First-principles data

Crystal	Space group	System	Functional	Remark	Isotropic hyperfine coupling constant a_iso for ¹¹⁵In [MHz]	¹¹⁵In dipolar hyperfine coupling T (A∥ = A_iso + 2T) [MHz]
c-In2O3	-	V_In defect, charge 0, spin 1/2, on the In site with 6 O at a mean 2.19 Å, about C2 symmetry, nucleus: In with 6 O at 2.11 to 2.22 Å, 4.83 Å from the atom with the most spin, mean of 2 alike	HSE06 hybrid DFT	the isotropic part lacks core polarization	-3.07	0.65
ZnGaInO4	P2/m, #10	W_In-V_In, Ga and Zn ordered in rows, charge +1, spin 1/2, on the In site with 6 O at a mean 2.19 Å and the In site with 6 O at a mean 2.19 Å, about C1 symmetry, nucleus: In with 6 O at 2.09 to 2.28 Å, 2.23 Å from the atom with the most spin	HSE06 hybrid DFT	the isotropic part lacks core polarization	-74.0	-2.12